Calculated properties

Compound & Symmetry & Method & Energy of formation [eV per atom] \\
\hline
ZnSc5GaAl4O16 & P21/m & r²SCAN & -3.31 \\
tetragonal NaAcOTe & P4/nmm & r2SCAN+rVV10 & -2.44 \\